First-principles data

Formula; Space group; Method; Remark; Result
Pd2Ni2Pt4Mg; Imm2; DFT-LDA; doubtful: it includes the strain energy of another functional's geometry; MgPt4Pd4–MgPt4Ni4 mixing energy (I4/mmm endmembers as reference) 20.80 meV atom⁻¹
NbCo2Te3; P21/m; rVV10; -; bulk modulus 39 GPa